First-principles data

## Hf₂Zr₂S₃Se₅ (P3m1, #156), biaxially strained by +2% in the (0001) plane
PBE+D3(BJ) results
hole mass (harmonic mean over directions): 0.270 m_e
energy relative to the unstrained cell: 8.036 meV/atom
mean in-plane stress, positive in tension: 2.732 GPa

## YInAlN₃ (I4mm, #107)
mBJ results
remark: doubtful
hole mass (harmonic mean over directions): 0.436 m_e

## Ca₂ZnN₂ (I4/mmm, #139), biaxially strained by +2.4% in the (001) plane
LDA (VWN) results
hole mass (harmonic mean over directions): 0.716 m_e

## Hf₂N₂O (Cmc2₁, #36)
PBEsol results
remark: doubtful
hole mass (harmonic mean over directions): 1.903 m_e

## Ti₄Pt₃NiGe₄ (R3m, #160), biaxially strained by -1.5% in the (0001) plane
PBEsol results
hole mass (harmonic mean over directions): 0.795 m_e
energy relative to the unstrained cell: 7.412 meV/atom
mean in-plane stress, positive in tension: -4.662 GPa

## Hf₂ZrTiO₈ (I-42m, #121)
revTPSS results
hole mass (harmonic mean over directions): 1.536 m_e

## Zn₃SSeTe (P3m1, #156), biaxially strained by -0.75% in the (0001) plane
PBE+D3(BJ) results
hole mass (harmonic mean over directions): 0.233 m_e
energy relative to the unstrained cell: 1.029 meV/atom
mean in-plane stress, positive in tension: -0.923 GPa

## h-BN (P6₃/mmc, #194)
rev-vdW-DF2 results
remark: doubtful
hole mass (harmonic mean over directions): 0.989 m_e

## TiSiO4 (P-421m)
LDA results
hole mass (harmonic mean over directions): 1.867 m_e

## MnPbO₄ (Cmmm, #65)
mBJ results
hole mass (harmonic mean over directions): 2.667 m_e
largest spin moment on one atom: 2.590 μB

## Ag₂LiCl₂Br (P3m1, #156), ε_biax = +3% in the (0001) plane, all other strains zero
PBE results
remark: doubtful
hole mass (harmonic mean over directions): 1.497 m_e

## Cd₂SnGeO₆ (R3, #146)
PBE results
hole mass (harmonic mean over directions): 2.030 m_e